DFT results

According to r2SCAN meta-GGA, Sc5Mg4Zr in P4/mmm has a nearest neighbours (Sc–Mg) of 3.11 Å and a nearest neighbours (Sc–Zr) of 3.18 Å.

According to r2SCAN+rVV10, GaCs$_3$As$_2$ in P2$_1$/c has a nearest neighbours (Ga–As) of 2.32 Å, a nearest neighbours (Cs–As) of 3.51 Å and a nearest neighbours (Cs–Ga) of 3.56 Å.

At the r2SCAN+U level, BaCoCm$_2$O$_5$ in Immm shows a nearest neighbours (Co–O) of 1.90 Å, a nearest neighbours (Cm–O) of 2.33 Å and a nearest neighbours (Ba–O) of 2.95 Å.

According to r2SCAN+rVV10, SnMnBaS$_4$ in Fdd2 has a nearest neighbours (Mn–S) of 2.37 Å, a nearest neighbours (Sn–S) of 2.38 Å and a nearest neighbours (Ba–S) of 3.23 Å.

According to r2SCAN+rVV10, KPb2NpCl8 in P2/m has a nearest neighbours (Np–Cl) of 2.74 Å, a nearest neighbours (Pb–Cl) of 2.81 Å and a nearest neighbours (K–Cl) of 3.02 Å.

At the r2SCAN+rVV10 level, C11H9CuN2O6P in P-1 shows a nearest neighbours (Cu–O) of 1.92 Å.

At the r2SCAN meta-GGA level, CdUO4 in R-3m shows a nearest neighbours (U–O) of 1.99 Å and a nearest neighbours (Cd–O) of 2.42 Å.

At the r2SCAN meta-GGA level, Eu3IrO7 in Cmcm shows a nearest neighbours (Ir–O) of 1.95 Å and a nearest neighbours (Eu–O) of 2.24 Å.